Calculated properties

1. amorphous Si3N4 with 4.3 NH2 and 4.3 NH per nm², reaction N-H* + MoO2Cl2 → N-MoO2Cl* + HCl at a full inhibitor layer of butyltrihydroxysilane (bound by Si(nBu)(OH)3 + NH2* → SiC4H11O3* + NH3; 3.4 per nm²), less one molecule per cell,, 1.16 nm² cell, gas at 10 Pa: transition-state theory on ωB97M-V//r²SCAN+rVV10 (remark: not checked against measurements; an unconfirmed saddle; its edge-sharing tetrahedra may be unusually reactive; one patch of a glass that a learned potential made; the reference layer relaxed to a lower form; the slab has a lower form; with estimated vibrations) Arrhenius activation energy of the reaction from the adsorbed state at 400 °C 0.45 eV, log10 of the rate constant from the adsorbed state in s⁻¹ at 400 °C 9.9, log10 of the reactive sticking coefficient at 400 °C -1.7
2. a-SiO2 (4.1 OH/nm²), reaction O-H* + MoO2Br2 → O-MoO2Br* + HBr at a full inhibitor layer of (dimethylamino)trimethylsilane (bound by SiMe3(NMe2) + H* → SiC3H9* + C2H7N; 2.8 per nm²), 1.45 nm² surface unit cell, gas-phase pressure of 10 Pa: transition-state theory on rev-vdW-DF2//r²SCAN+rVV10 (remark: not checked against measurements; one patch of a glass that a learned potential made; the slab has a lower form; with estimated vibrations) Arrhenius activation energy of the reaction from the adsorbed state at 400 °C 1.37 eV, log10 of the rate constant from the adsorbed state in s⁻¹ at 400 °C 1.7, log10 of the rate constant of the reverse reaction in s⁻¹ at 400 °C 5.9, log10 of the reactive sticking coefficient at 400 °C -13.6